Computed values

orthorhombic HfNiGe in Pnma, orthorhombic, compare: structure by PBEsol against the same structure -> PBEsol energy relative to the lower-energy structure in its trial report -14 meV atom⁻¹
cubic potassium tetrafluorozincate in Fd-3m, cubic, compare: structure by PBEsol against the same structure -> PBEsol energy relative to the lower-energy structure in its trial report 92 meV atom⁻¹
tetragonal Ba2CrPaO6 in P4/mbm, tetragonal, compare: structure by PBEsol against the same structure -> PBEsol energy relative to the lower-energy structure in its trial report 43 meV atom⁻¹
cubic perovskite cesium zinc trifluoride, compare: structure by PBEsol against the same structure -> PBEsol energy relative to the lower-energy structure in its trial report 37 meV atom⁻¹
tetragonal Zr2N2Te in I4/mmm, tetragonal, compare: structure by PBEsol against the same structure -> PBEsol energy relative to the lower-energy structure in its trial report 84 meV atom⁻¹
monoclinic lithium orthoniobate in P2/c, monoclinic, compare: structure by PBEsol against the same structure -> PBEsol energy relative to the lower-energy structure in its trial report 4 meV atom⁻¹
rhombohedral yttrium(III) telluride in R-3m, rhombohedral, compare: structure by PBEsol against the same structure -> PBEsol energy relative to the lower-energy structure in its trial report 69 meV atom⁻¹
tetragonal TcAl2 in I4/mmm, tetragonal, compare: structure by PBEsol against the same structure -> PBEsol energy relative to the lower-energy structure in its trial report 61 meV atom⁻¹
rhombohedral Sc3Pt2 in R-3, rhombohedral, compare: structure by PBEsol against the same structure -> PBEsol energy relative to the lower-energy structure in its trial report 27 meV atom⁻¹
hexagonal cesium nickel fluoride, compare: structure by PBEsol against the same structure -> PBEsol energy relative to the lower-energy structure in its trial report 2 meV atom⁻¹
cubic TaIrSi in F-43m, cubic, compare: structure by PBEsol against the same structure -> PBEsol energy relative to the lower-energy structure in its trial report 131 meV atom⁻¹
orthorhombic iron phosphate in C222, orthorhombic, compare: structure by PBEsol against the same structure -> PBEsol energy relative to the lower-energy structure in its trial report 18 meV atom⁻¹
RbBiO3 in P3, compare: structure by PBEsol against the same structure -> PBEsol energy relative to the lower-energy structure in its trial report 26 meV atom⁻¹
Na2S in Pnma, compare: structure by PBEsol against the same structure -> PBEsol energy relative to the lower-energy structure in its trial report 29 meV atom⁻¹
tetragonal lead tungstate in I4_1/amd, tetragonal, compare: structure by PBEsol against the same structure -> PBEsol energy relative to the lower-energy structure in its trial report 44 meV atom⁻¹